Calculated properties

With GGA-PBE, we obtain for Sn2ScTaO6 (Amm2) a density of 6.517 g/cm³, a mean distance to the nearest neighbour of 2.010 Å, a lattice constant a of 8.075 Å, a lattice constant b of 5.889 Å, a lattice constant c of 5.994 Å and a mean distance from the Sn site to its 12 nearest neighbours of 2.942 Å.
With GGA-PBE, we obtain for rock-salt GaAs (Fm-3m) a density of 6.128 g/cm³, a mean distance to the nearest neighbour of 2.696 Å, a lattice constant a of 5.392 Å and a shortest distance from Ga to another atom of 2.696 Å. In the lab, GaAs (zincblende, F-43m) shows a density of 5.31 g/cm³ (300 K).
Calculations on tantalum dioxide chloride (TaO2Cl) (P4/mmm) with GGA-PBE yield a density of 5.461 g/cm³, a mean distance to the nearest neighbour of 2.082 Å, a lattice constant a of 3.886 Å, a lattice constant c of 5.001 Å and a mean distance from the Cl site to its 2 nearest neighbours of 2.500 Å.
With GGA-PBE, we obtain for Ru7Co (Im-3m) a density of 11.43 g/cm³, a mean distance to the nearest neighbour of 2.625 Å, a lattice constant a of 6.061 Å and a mean distance from the Ru site to its 8 nearest neighbours of 2.625 Å.
With GGA-PBEsol, we obtain for CaGa2Al2 (C2/m) a density of 3.804 g/cm³, a mean distance to the nearest neighbour of 2.684 Å, a lattice constant a of 11.86 Å, a lattice constant b of 4.303 Å, a lattice constant c of 8.660 Å and a β of the conventional cell of 112.7 °.
With GGA-PBEsol, we obtain for BeReN2 (P63/mmc) a density of 11.35 g/cm³, a mean distance to the nearest neighbour of 1.976 Å, a lattice constant a of 2.730 Å, a lattice constant c of 10.12 Å and a mean distance from the Re site to its 6 nearest neighbours of 2.121 Å.
Calculations on Ga5InN6 (P3m1) with GGA-PBE yield a density of 6.089 g/cm³, a mean distance to the nearest neighbour of 1.979 Å, a lattice constant a of 3.274 Å, a lattice constant c of 16.08 Å and a mean distance from the In site to its 4 nearest neighbours of 2.119 Å.
Calculations on MoTi2Cr2N5 (R3m) with GGA-PBE yield a density of 6.464 g/cm³, a mean distance to the nearest neighbour of 2.087 Å, a lattice constant a of 2.996 Å, a lattice constant c of 36.25 Å and a mean distance from the Mo site to its 6 nearest neighbours of 2.182 Å.
Calculations on hafnium(III) nitride (HfN) (P63mc) (under an applied pressure of 5 GPa) with GGA-PBEsol yield a density of 11.40 g/cm³, a mean distance to the nearest neighbour of 2.081 Å and a shortest distance from Hf to another atom of 2.081 Å. In experiments on HfN (Fm-3m) at ambient pressure, the density is 13840 kg/m³.
With GGA-PBE, we obtain for Ba2ZrNbO6 (P4/mmm) a density of 6.329 g/cm³, a mean distance to the nearest neighbour of 2.243 Å, a lattice constant a of 4.172 Å, a lattice constant c of 8.362 Å and a mean distance from the Nb site to its 6 nearest neighbours of 2.071 Å.
Calculations on B4N3As (Imm2) with PBE+D3(BJ) yield a density of 3.063 g/cm³, a mean distance to the nearest neighbour of 1.530 Å, a lattice constant a of 2.708 Å, a lattice constant b of 13.26 Å, a lattice constant c of 4.839 Å and a mean distance from the As site to its 3 nearest neighbours of 1.778 Å.
Calculations on Cd4SeTe3 (C2/m) with r²SCAN yield a density of 7.006 g/cm³, a mean distance to the nearest neighbour of 2.925 Å, a lattice constant a of 14.12 Å, a lattice constant b of 4.220 Å, a lattice constant c of 7.366 Å and a β of the conventional cell of 100.1 °.